CsGaO2 (space group I-42d)
functional: r²SCAN
theoretical density: 5.46 g/cm^3
decomposition energy (negative if stable): 13 meV per atom
crystal binding energy relative to isolated atoms: 4.25 eV per atom

Ta4Co3 (space group P6/mmm), no spin
functional: r²SCAN
theoretical density: 14.86 g/cm^3
crystal binding energy relative to isolated atoms: 6.66 eV per atom
D(EF): 0.844 per eV per atom

Dy4InSe3 (space group I4/mmm)
functional: r2SCAN+rVV10
theoretical density: 8.37 g/cm^3
decomposition energy (negative if stable): -6 meV per atom
D(EF): 0.24 per eV per atom

AgCuCdSiTe4 (space group I-4)
functional: r2SCAN+rVV10
theoretical density: 5.84 g/cm^3
decomposition energy (negative if stable): 12 meV per atom
crystal binding energy relative to isolated atoms: 3.11 eV per atom

Zn4TeSe2S (space group I-42m)
functional: r²SCAN
theoretical density: 5.18 g/cm^3
decomposition energy (negative if stable): 21 meV per atom
crystal binding energy relative to isolated atoms: 2.80 eV per atom

V2Mo2O11 (space group C2/c)
functional: r2SCAN+U
theoretical density: 3.09 g/cm^3
decomposition energy (negative if stable): 74 meV per atom

brannerite-type ZnV2O6 (space group C2/m)
functional: r²SCAN
theoretical density: 4.36 g/cm^3
decomposition energy (negative if stable): 5 meV per atom
crystal binding energy relative to isolated atoms: 5.43 eV per atom
expt.: ZnV2O6 (C2): density = 4350 kg/m³

Ca2NdNbO6 (space group Pc)
functional: r²SCAN
theoretical density: 5.12 g/cm^3
decomposition energy (negative if stable): -4 meV per atom

Ag2Au8In (space group C2/m)
functional: r²SCAN
theoretical density: 16.17 g/cm^3
decomposition energy (negative if stable): 8 meV per atom
crystal binding energy relative to isolated atoms: 3.29 eV per atom
D(EF): 0.27 per eV per atom

Mg4Ni (space group P4/nbm)
functional: r²SCAN
theoretical density: 2.55 g/cm^3
decomposition energy (negative if stable): 131 meV per atom
crystal binding energy relative to isolated atoms: 2.24 eV per atom
D(EF): 0.31 per eV per atom

Gd2CoGe2 (space group C2/m)
functional: r²SCAN
theoretical density: 8.44 g/cm^3
decomposition energy (negative if stable): 2 meV per atom
crystal binding energy relative to isolated atoms: 4.84 eV per atom
D(EF): 0.42 per eV per atom

La2SbO (space group P4/nmm)
functional: r²SCAN
theoretical density: 6.64 g/cm^3
decomposition energy (negative if stable): 18 meV per atom
crystal binding energy relative to isolated atoms: 5.65 eV per atom
D(EF): 0.53 per eV per atom

NiGa2Se4 (space group C2)
functional: r²SCAN
theoretical density: 5.12 g/cm^3
crystal binding energy relative to isolated atoms: 3.49 eV per atom

TcZn15Sn16As24N8 (space group P1)
functional: r²SCAN
theoretical density: 5.85 g/cm^3
decomposition energy (negative if stable): 120 meV per atom
crystal binding energy relative to isolated atoms: 3.03 eV per atom
D(EF): 0.09 per eV per atom

TaNiB (space group Cmcm)
functional: r²SCAN
theoretical density: 12.59 g/cm^3
decomposition energy (negative if stable): 27 meV per atom
D(EF): 0.34 per eV per atom

Co3CuAl4 (space group P4/mmm)
functional: r²SCAN
theoretical density: 6.14 g/cm^3
decomposition energy (negative if stable): 5 meV per atom
crystal binding energy relative to isolated atoms: 4.52 eV per atom
D(EF): 0.23 per eV per atom